amorphous In-Ga-Zn oxide (In:Ga:Zn = 5:1:6), In atom (bonded to 5 O; 3.37 Å from the defect) at an O vacancy with one H 2.4 Å away (charge -1; as H on metal; the missing O was bonded to 1 In and 2 Zn; the metals nearest to the vacant site are Zn at 1.5 Å, Zn at 1.6 Å, In at 2.4 Å, Zn at 2.8 Å and Zn at 2.9 Å)
functional: DFT (r2SCAN)
remark: not checked against measurements; a learned potential made the glass; it may ionize in a larger cell; metals trap two of the electrons, and in HSE06 such forms are almost never as stable as charge +1; without the cell's charged background, about 0.2 eV higher per unit of positive charge; with the core hole its sign may differ
initial-state In 1s binding-energy shift (relative to its element's mean in the defect-free film): 0.62 eV
initial-state In 1s binding-energy shift (relative to the same atom without the defect): 0.00 eV

Ca/Ta co-doped tetragonal Hf<sub>0.5</sub>Zr<sub>0.5</sub>O<sub>2</sub> (P42/nmc) with 3.12% Ca and 6.25% Ta on the cation sites, 0 GPa, Zr<sub>15</sub>Hf<sub>14</sub>Ta<sub>2</sub>CaO<sub>64</sub> quasirandom supercell, single configuration
functional: DFT (LDA)
remark: the same calculation in r2SCAN+rVV10 missed its lab check; the tetragonal cell is distorted, and is tetragonal only on average
mean static permittivity (at fixed strain): 39.5
lowest principal static permittivity (at fixed strain): 24.4
middle principal static permittivity (at fixed strain): 43.7
highest principal static permittivity (at fixed strain): 50.4

regular Ge-Ge bond with added H near the interface of GeO<sub>2</sub> on Ge(001), z = 1.1 Å into Ge, with z = 0 at interface 1
functional: hybrid DFT (HSE06)
remark: one site in one model; the passivant doesn't stay bonded at the defect; not checked against measurements
binding energy (positive if bound) relative to a free H atom (Fermi level at the VBM of Ge): 2.44 eV

amorphous InGaZn<sub>4</sub>O<sub>7</sub> capped with amorphous Al<sub>2</sub>O<sub>3</sub>, O atom (bonded to 1 H at 0.96 Å and 3 In at 2.20 to 2.40 Å; bonded to the added H; 2.5 Å into the amorphous InGaZn4O7 from the interface) at interstitial H (charge +1; 2.1 Å into the amorphous InGaZn4O7 from the interface) in a stack
functional: r²SCAN ΔSCF on HSE06 geometries
remark: atoms' shifts narrowly missed their lab check; one small model of the interface
core-level O 1s binding-energy shift (relative to the same atom without the defect): 2.76 eV

structurally amorphous Mo<sub>45</sub>Si<sub>30</sub>O<sub>25</sub>, quenched from the melt
functional: LDA on PBEsol geometries
remark: its elements have begun to separate, so it may depend on the cell's size; a learned potential made the glass
density of states at the Fermi level: 0.46 states/(eV atom)

diffusion of the pair of substitutional Pt and a vacancy on Ni sites in bulk CsCl-type NiAl
functional: DFT-PBEsol
remark: not checked against measurements
migration barrier: 2.91 eV

aluminium arsenide (AlAs), point defect H<sub>i</sub>, net magnetization 1 μB (q = 0), 0 μB (q = -1)
functional: DD-r²SCAN
remark: one charge is never the lowest (negative U)
transition level above valence band (0/-1): 0.60 eV
transition level below conduction band (0/-1): 1.75 eV

clean GaP(110), reaction SbH3(g) → SbH2* + H* (dissociative adsorption; SbH2 goes to the Ga atom and H to the P atom) at two bonded surface atoms (bare Ga and bare P), 1.25 nm² cell
functional: transition-state theory on RPBE//r²SCAN+rVV10
remark: r2SCAN+rVV10 missed its lab check on barriers
log10 of the rate of crossing the barrier in s⁻¹ (from the gas at 1 Torr, per free site, 400 °C): -4.3
log10 of the rate of crossing the barrier in s⁻¹ (from the gas at 1 Torr, per free site, 550 °C): -3.0
log10 of the rate of crossing the barrier in s⁻¹ (from the gas at 1 Torr, per free site, 700 °C): -2.0

corundum (aluminium oxide), point defect Pt<sub>i</sub>, charge +1, spin 1/2, about C1 symmetry, nucleus: Al with 6 O at 1.84 to 2.01 Å, 4.0 Å from the atom with the most spin
functional: PBEsol on HSE06 geometries
quadrupole coupling eQVzz/h of ²⁷Al: 2.29 MHz
net spin on the atom (in its Voronoi cell): 0.007 electrons

Sb substituting for Si at the coincidence interface of C54 TiSi2(001) with bcc Ta(110), one solute atom per 1.18 nm², matched at 6:15 surface cells, rotated by 10.7°, Ta strained by 1.6% and 0.2%, with a the shortest axis and c the longest
functional: DFT (r2SCAN)
remark: this method missed its lab check; an idealized interface, with no sites tried inside the Ta; the conductor would break within itself first
Rice-Wang change in the work of separation per solute atom (negative if embrittling) (solute on the Ta fracture surface): -1.34 eV
change in the work of separation per area (solute on the Ta fracture surface): -0.18 J/m²

La<sub>2</sub>O<sub>3</sub>(0001) (hexagonal, hydroxylated, 10.0 OH/nm²), surface O atom (bonded to H and 2 La, and to Zr of the adsorbate; level with the adsorbate-free surface's top heavy atom) beside the adsorbed product of the step O-Zr(NMe2)3* + H2O → O-Zr(NMe2)2(OH)* + HNMe2 (earlier: Zr(NMe2)4 binds at O-H and loses NMe2 as HNMe2), adsorbed at an areal density of 0.83/nm²
functional: HSE06 ΔSCF on r²SCAN+rVV10 geometries
remark: its lab check passed, but had no case like this; one of several forms of this termination; the surface is metastable, as it has a lower form; the product may have lower forms; a little less sure, as it converged slowly
core-level O 1s binding energy (from the vacuum level of the adsorbate-free surface, calibrated to one measured line): 534.71 eV

hafnium dioxide (HfO<sub>2</sub>) [Pca2<sub>1</sub>], F<sub>O</sub>–La<sub>Hf</sub> pair, charge +1, spin 1/2, on the O site with 3 Hf at a mean 2.10 Å, about C1 symmetry, nucleus: Hf with 7 O at 2.01 to 2.33 Å, 2.09 Å from the atom with the most spin
functional: hybrid DFT (HSE06)
remark: a lower, rearranged state exists; the electron may be partly the host's own; the isotropic part lacks core polarization
isotropic ¹⁷⁷Hf hyperfine coupling a: -24.4 MHz
axial ¹⁷⁷Hf hyperfine coupling b (A∥ = a + 2b): -1.04 MHz